With ωB97X-D3(BJ), we obtain for the transition state of the gas-phase abstraction CuI + SiH3 → Cu + SiH3I (doublet path) a Cu-I distance (breaking bond) of 2.56 Å, a Cu-I Mayer bond order (breaking bond) of 0.53, a Si-I distance (forming bond) of 2.64 Å and a Si-I Mayer bond order (forming bond) of 0.72.

Calculations on the band of the O-H stretch of OH bonded to Si (one mode per cell) at the reacting site after the step O-H* + O-SiMe2(NMe2)* → (O)2SiMe2* + HNMe2 (earlier: SiMe2(NMe2)2 binds at O-H and loses NMe2 as HNMe2) on amorphous SiO2 with 4.1 OH per nm² (1.5 nm² cell) with r²SCAN+rVV10 (remark: one small patch, and a learned potential made the glass; the product may have lower forms) yield a mean length of the stretching bonds of 0.959 Å and a Cartesian force constant between the bond's two atoms (along the bond) of 50.4 eV/Å².